Computed values

Formula  System  Method  Remark  Result
Si dangling bond back-bonded to three Si atoms near the SiO2/Si(001) interface (model 3)  0.8 Å into the Si from interface 2, total charge 0, reaction: Si• + H2 → Si-H + H  RPBE  one path at one site in one model; a doubtful saddle; no saddle lies above both ends; the same calculation in HSE06 missed its lab check  ETS − EIS 1.22 eV
Si dangling bond back-bonded to three C atoms near the interface of SiO2 on the polar (0001) and (000-1) faces of 4H-SiC  0.8 Å into the 4H-SiC from interface 1, the Si face, (0001), of 4H-SiC against SiO2, total charge 0, reaction: Si• + H2O → Si-OH + H  r²SCAN  one path at one site in one model; the released atom ends up bonded, not free; not checked against measurements  ETS − EIS 1.20 eV; reverse barrier 2.68 eV; ΔE = E_final − E_initial -1.48 eV